Calculated properties

Formula, Space group, Case, Functional, Remark, Calculated band gap [eV], observed
Sr2Ca2As2O, "Cmm2, orthorhombic", ε_biax = -2% in the (100) plane, DFT (PBEsol), -, 0.98, -
ErNbS4, "I-4m2, tetragonal", -, PW91, 4f levels left out, 0.00, -
ZrSSe, "P3m1, trigonal", -, rev-vdW-DF2, -, 0.48, "ZrSSe (P-3m1): band gap = 1.46 eV (single crystal, n-type, approximate)"
Pb6OTe5, "C2/m, monoclinic", -, PBE0@PBE, -, 1.54, -
AgHF2 (silver bifluoride), "R-3m, rhombohedral", -, PW91, -, 1.59, -
ordered SrZr0.5Ti0.5O3, "P4mm, tetragonal", -, PBE0, -, 4.19, -
ordered In0.5Al0.5Sb, "P-4m2, tetragonal", "+2.4% strain along the [001] axis, no transverse cell relaxation", PBE+D4, -, 0.34, -
NbZrGe2O8, "P-4m2, tetragonal", at 6 GPa, DFT (PBE), -, 0.00, -
ordered GaP0.5Sb0.5, "P-4m2, tetragonal", -, hybrid DFT (HSE06), -, 0.88, -
HfWN2, P-6m2, +1.2% biaxial strain in the (0001) plane, DFT (PBEsol), -, 0.00, -
o-hafnia, "Pca2_1, orthorhombic", -, HSE06@PBE, -, 6.23, HfO2 (phase not stated): band gap = 6.0 eV (gate oxide)
BiFeO3, P4mm, -, hybrid DFT (HSE06), -, 3.40, -
TaMoS3Se, P3m1, +1% uniaxial strain along [1-100], DFT-LDA, -, 0.00, -
Cs2PbSnCl6, "P4/m, tetragonal", uniaxial strain ∥ [110]: -2%, HSE06@PBE, -, 1.90, -
GeSi2N4, "Pm, monoclinic", at 10 GPa, B3LYP, -, 5.90, -
NaYPd10, P6/mmm, +1.6% uniaxial strain along [0001], DFT (PBE), -, 0.00, -
Ti2N, P-3m1, on the lattice of Ti2O, DFT (PBEsol), -, 0.00, -
tetragonal BTO, "P4mm, tetragonal", "+1% strain along the [001] axis, no transverse cell relaxation", RPBE, -, 1.87, "unstrained BaTiO3 (tetragonal, P4mm): band gap = 3.3 eV"
NaBiO2, "P4mm, tetragonal", at 2.5 GPa, HSE06@PBE, "doubtful: the k-points may have missed a band edge, or a crossing of bands", 2.07, -
SiO2, Ima2, -, HSE06@PBE, -, 7.44, "SiO2 (amorphous, fused silica): band gap = 8.9 eV"
cubic PTO, "Pm-3m, cubic", -, PBE+U, -, 2.03, -
ordered Sn0.5Ge0.5S0.5Se0.5, "Pm, monoclinic", "+2% biaxial strain in (001), no Poisson relaxation", DFT (PBEsol), -, 0.85, -
InGa2Al3N6, P3m1, "-2.4% biaxial strain in the (10-10) plane, other dimensions held", DFT-LDA, -, 1.39, -
La3NbO7, "Cmcm, orthorhombic", uniaxial strain ∥ [100]: -2.4%, HSE06@PBE, -, 4.82, unstrained La3NbO7 (phase not stated): band gap = 3.9 eV (powder)
HfSSe, "P3m1, trigonal", -, GW (G0W0@PBE), -, 1.27, -
InScSTe2, -, "sheet, in-plane ε_xx = ε_yy = +2%", DFT-LDA, -, 0.38, -
ordered PtPdGe0.5Si1.5, "Pm, monoclinic", ε_biax = -1% in the (001) plane, vdW-DF, -, 0.00, -
Mn2Ta2O7, "Fd-3m, cubic", -, SCAN, not the ground state, 1.69, -
ordered Ta0.375Nb0.625N, "Imm2, orthorhombic", uniaxial strain ∥ [001]: +2.4%, LAK, -, 0.00, -
ZrMo5N6, C2/m, +0.8% biaxial strain in the (001) plane, DFT (PBEsol), -, 0.00, -
MgAl, "R-3m, rhombohedral", -, PBE+D3(BJ), -, 0.00, "MgAl (phase not stated): band gap = 0 eV (metallic, no gap)"
Cd6SeSTe4, "P3, trigonal", -, PBE0@PBE, -, 1.82, -